DFT results

According to rev-vdW-DF2//r²SCAN+rVV10, the initially bare GaN(101̄0) surface at HBr coverage of 1.0 nm⁻² (cell area 0.99 nm²) has a change in vacuum level on surface modification, aligned to the potential in the slab interior of 0.40 eV.

At the transition-state theory on r²SCAN+rVV10 level, a single indium adatom on the chlorine-terminated (111) surface of silicon (one chlorine atom per top-layer atom) (remark: this method missed its lab check on barriers; may depend on the cell and k-mesh; only a scale, as the barrier is under 3 kT) shows an adatom hop rate per path along the easy diffusion direction at 250 °C of 8.3e+10 s⁻¹ and an adatom hop rate per path along the easy diffusion direction at 400 °C of 1.5e+11 s⁻¹.